compound & case & method & remark & initial-state O 1s core-level shift (CLS) from the mean O binding energy in the defect-free film [eV] & initial-state O 1s core-level shift (CLS) from the same atom's binding energy in the pristine structure [eV] \\
\hline
amorphous indium zinc oxide with an atomic In:Zn ratio of 5:1 & O atom (neighbours In at 2.03 Å (which has 5 O), In at 2.07 Å (5 O), In at 2.13 Å (5 O); 3.86 Å from the defect) at an O vacancy with one H 2.3 Å away (charge -1; as H on metal; the missing O was bonded to 1 In and 2 Zn; the metals nearest to the vacant site are Zn at 1.5 Å, Zn at 1.6 Å, In at 1.8 Å, In at 3.0 Å and In at 3.7 Å) & r²SCAN & not checked against measurements; a learned potential made the glass; it may ionize in a larger cell; metals trap two of the electrons, and in HSE06 such forms are almost never as stable as charge +1; without the cell's charged background, about 0.2 eV higher per unit of positive charge; with the core hole its sign may differ & -0.13 & -0.49 \\
amorphous In-Ga-Zn oxide (In:Ga:Zn = 3:1:2) & O atom (bonded to 4 In; 2.32 Å from the defect) at an O vacancy with one H 3.6 Å away (charge -1; as H on metal; the missing O was bonded to 3 In and 1 Ga; the metals nearest to the vacant site are Zn at 1.5 Å, Ga at 1.6 Å, In at 2.5 Å, Zn at 2.8 Å and Zn at 3.5 Å) & r²SCAN & not checked against measurements; a learned potential made the glass; it may ionize in a larger cell; metals trap two of the electrons, and in HSE06 such forms are almost never as stable as charge +1; without the cell's charged background, about 0.2 eV higher per unit of positive charge; with the core hole its sign may differ & -0.39 & -0.35 \\
amorphous In-Ga oxide (In:Ga = 1:2) & O atom (bonded to 2 In and 2 Ga; to 1 In and 2 Ga without the defect; 3.46 Å from the defect) at interstitial H (charge -1; as a hydroxyl; nearest metals Ga at 2.4 Å, Ga at 2.4 Å, Ga at 2.5 Å, In at 2.6 Å and Ga at 3.1 Å) & r²SCAN & not checked against measurements; a learned potential made the glass; metals trap two of the electrons, and in HSE06 such forms are almost never as stable as charge +1; includes a lasting rearrangement of the glass; without the cell's charged background, about 0.2 eV higher per unit of positive charge; with the core hole its sign may differ & -0.22 & 0.02 \\
non-crystalline In–Ga–Zn oxide with [In]:[Ga]:[Zn] = 2:1:3 & O atom (bonded to 4 Zn; 2.98 Å from the defect) at an O vacancy holding one H (charge +1; as H on metal; the missing O was bonded to 1 Ga and 3 Zn; nearest metals Zn at 1.8 Å, Zn at 2.0 Å, Zn at 2.3 Å, Ga at 2.9 Å and Zn at 3.4 Å) & r²SCAN & not checked against measurements; a learned potential made the glass; without the cell's charged background, about 0.2 eV higher per unit of positive charge; with the core hole its sign may differ & 0.02 & -0.08 \\
amorphous gallium zinc oxide with an atomic Ga:Zn ratio of 1:5 & O atom (bonded to 1 Ga and 2 Zn; 2.87 Å from the defect) at an O vacancy holding one H (charge -1; as H on metal; the missing O was bonded to 1 Ga and 3 Zn; nearest metals Zn at 1.6 Å, Zn at 2.2 Å, Zn at 2.2 Å, Ga at 2.3 Å and Zn at 3.3 Å) & r²SCAN & not checked against measurements; a learned potential made the glass; it may ionize in a larger cell; metals trap two of the electrons, and in HSE06 such forms are almost never as stable as charge +1; without the cell's charged background, about 0.2 eV higher per unit of positive charge; with the core hole its sign may differ & -0.67 & -0.46 \\
amorphous indium zinc oxide with an atomic In:Zn ratio of 2:1 & O atom (bonded to 4 In; 2.74 Å from the defect) at an O vacancy (charge +2; the missing O was bonded to 3 In; nearest metals In at 2.3 Å, In at 2.7 Å, In at 2.8 Å, Zn at 2.9 Å and Zn at 3.0 Å) & r²SCAN & not checked against measurements; a learned potential made the glass; includes a lasting rearrangement of the glass; without the cell's charged background, about 0.2 eV higher per unit of positive charge; with the core hole its sign may differ & 0.36 & 0.38 \\
non-crystalline In–Ga–Zn oxide with [In]:[Ga]:[Zn] = 1:1:4 & O atom (bonded to 1 Ga and 4 Zn; to 1 Ga and 3 Zn without the defect; 3.39 Å from the defect) at an O vacancy holding one H (charge -1; as H on metal; the missing O was bonded to 1 Ga and 2 Zn; nearest metals Zn at 1.4 Å, Ga at 1.8 Å, Zn at 2.0 Å, Zn at 3.4 Å and In at 3.6 Å) & r²SCAN & not checked against measurements; a learned potential made the glass; it may ionize in a larger cell; metals trap two of the electrons, and in HSE06 such forms are almost never as stable as charge +1; without the cell's charged background, about 0.2 eV higher per unit of positive charge; with the core hole its sign may differ & 0.00 & -0.23 \\
amorphous indium zinc oxide with an atomic In:Zn ratio of 1:2 & O atom (bonded to 1 In and 3 Zn; 3.09 Å from the defect) at an O vacancy (charge 0; the missing O was bonded to 3 In and 2 Zn; nearest metals Zn at 1.6 Å, In at 1.9 Å, In at 2.4 Å, Zn at 2.4 Å and In at 2.7 Å) & r²SCAN & not checked against measurements; a learned potential made the glass; includes a lasting rearrangement of the glass; with the core hole its sign may differ & 0.50 & 0.04 \\
amorphous gallium zinc oxide with an atomic Ga:Zn ratio of 1:1 & O atom (bonded to 2 Ga and 1 Zn; 2.84 Å from the defect) at an O vacancy holding one H (charge +1; as H on metal; the missing O was bonded to 2 Ga and 1 Zn; nearest metals Ga at 1.6 Å, Ga at 2.0 Å, Zn at 2.5 Å, Zn at 3.1 Å and Zn at 3.3 Å) & r²SCAN & not checked against measurements; a learned potential made the glass; without the cell's charged background, about 0.2 eV higher per unit of positive charge; with the core hole its sign may differ & -0.13 & 0.31 \\
non-crystalline In–Ga–Zn oxide with [In]:[Ga]:[Zn] = 1:3:2 & O atom (bonded to 1 In and 2 Ga; 3.61 Å from the defect) at interstitial H (charge +1; as a hydroxyl; nearest metals Ga at 2.3 Å, Zn at 2.4 Å, Zn at 2.5 Å, Zn at 2.7 Å and Ga at 2.9 Å) & r²SCAN & not checked against measurements; a learned potential made the glass; includes a lasting rearrangement of the glass; without the cell's charged background, about 0.2 eV higher per unit of positive charge; with the core hole its sign may differ & 0.20 & 0.08 \\
amorphous indium zinc oxide with an atomic In:Zn ratio of 1:5 & O atom (bonded to 2 In and 2 Zn; 3.93 Å from the defect) at an O vacancy with one H 2.7 Å away (charge -1; as H on metal; the missing O was bonded to 4 Zn; the metals nearest to the vacant site are Zn at 1.6 Å, Zn at 1.7 Å, Zn at 1.7 Å, Zn at 2.8 Å and Zn at 3.1 Å) & r²SCAN & not checked against measurements; a learned potential made the glass; metals trap two of the electrons, and in HSE06 such forms are almost never as stable as charge +1; without the cell's charged background, about 0.2 eV higher per unit of positive charge; with the core hole its sign may differ & 0.09 & -0.19 \\
amorphous indium gallium oxide with an atomic In:Ga ratio of 1:5 & O atom (bonded to 1 In and 2 Ga; 2.97 Å from the defect) at an O vacancy (charge 0; the missing O was bonded to 1 In and 2 Ga; nearest metals Ga at 1.5 Å, Ga at 1.7 Å, In at 2.2 Å, Ga at 3.5 Å and Ga at 3.6 Å) & r²SCAN & not checked against measurements; a learned potential made the glass; with the core hole its sign may differ & 0.20 & 0.10 \\
non-crystalline In–Ga–Zn oxide with [In]:[Ga]:[Zn] = 10:1:1 & O atom (neighbours In at 2.05 Å (which has 4 O), Zn at 2.08 Å (5 O), In at 2.20 Å (6 O), In at 2.26 Å (6 O); 1.77 Å from the defect) at an O vacancy (charge +2; the missing O was bonded to 4 In; nearest metals In at 2.0 Å, In at 2.2 Å, In at 2.3 Å, In at 2.3 Å and Ga at 3.4 Å) & r²SCAN & not checked against measurements; a learned potential made the glass; without the cell's charged background, about 0.2 eV higher per unit of positive charge; with the core hole its sign may differ & 0.30 & 0.75 \\
low-density a-InGaZnO₄ model with ρ = 5.53 g·cm⁻³ & O atom (bonded to 1 In, 1 Ga and 1 Zn; 3.42 Å from the defect) at interstitial H (charge +1; as a hydroxyl; nearest metals Zn at 2.4 Å, Ga at 2.7 Å, Zn at 2.8 Å, Ga at 2.8 Å and Zn at 2.9 Å) & r²SCAN & not checked against measurements; a learned potential made the glass; without the cell's charged background, about 0.2 eV higher per unit of positive charge; with the core hole its sign may differ & -0.10 & -0.23 \\
amorphous In-Ga oxide (In:Ga = 1:1) & O atom (bonded to 2 In and 1 Ga; to 2 In and 2 Ga without the defect; 3.01 Å from the defect) at interstitial H (charge +1; as a hydroxyl; nearest metals In at 2.5 Å, Ga at 2.7 Å, In at 2.7 Å, In at 2.8 Å and Ga at 2.9 Å) & r²SCAN & not checked against measurements; a learned potential made the glass; without the cell's charged background, about 0.2 eV higher per unit of positive charge; with the core hole its sign may differ & -0.10 & -0.20 \\
non-crystalline In–Ga–Zn oxide with [In]:[Ga]:[Zn] = 1:4:1 & O atom (bonded to 2 Ga and 1 Zn; 2.55 Å from the defect) at interstitial H (charge -1; as H on metal; nearest metals Zn at 1.7 Å, In at 1.8 Å, Ga at 2.8 Å, Ga at 2.9 Å and Ga at 3.4 Å) & r²SCAN & not checked against measurements; a learned potential made the glass; usually not the lowest form at this charge; without the cell's charged background, about 0.2 eV higher per unit of positive charge; with the core hole its sign may differ & -0.34 & -0.31 \\